{"formula": "hexagonal MnSi2 (manganese disilicide)", "sg": "P6_422", "xc": "PET-OMat-S (machine-learned potential)", "bulk modulus B [GPa]": 191}